Simulation summary

| compound | symmetry | system | functional | DOS near E$_{F}$ (about ±0.2 eV) [states/eV per atom] | spin polarization P close to the Fermi level [%] | largest local spin magnetic moment μ$_{spin}$ [Bohr magnetons] |
|---|---|---|---|---|---|---|
| Mo$_{3}$MnAl$_{2}$C$_{2}$ | P3m1, No. 156 | (11$\bar{2}$0) surface, 5.9 Å film | r2SCAN | 0.584 | 5.45 | 3.336 |